{"compound": "Ge2LaZn2", "space_group": "P4/nmm", "method": "r2SCAN", "formation energy per atom [eV atom⁻¹]": -0.51}
{"compound": "LaMg8Sb6", "space_group": "R-3", "method": "r2SCAN+rVV10", "formation energy per atom [eV atom⁻¹]": -0.59}
{"compound": "La2MgRh3Sn4", "space_group": "P-4m2", "method": "r2SCAN", "formation energy per atom [eV atom⁻¹]": -0.74}
{"compound": "Y3Pt2Zn", "space_group": "P4/mmm", "method": "r2SCAN", "formation energy per atom [eV atom⁻¹]": -0.99}
{"compound": "ordered RhSn0.5Ge0.5", "space_group": "Pmmn", "method": "r2SCAN", "formation energy per atom [eV atom⁻¹]": -0.54}
{"compound": "Tl7SbSe6", "space_group": "R3", "method": "r2SCAN+rVV10", "formation energy per atom [eV atom⁻¹]": -0.35}
{"compound": "AcLi2RbSb2", "space_group": "P-3m1", "method": "r2SCAN+rVV10", "formation energy per atom [eV atom⁻¹]": -0.97}
{"compound": "CrCo2Ir", "space_group": "P4/mmm", "method": "r2SCAN", "formation energy per atom [eV atom⁻¹]": -0.03}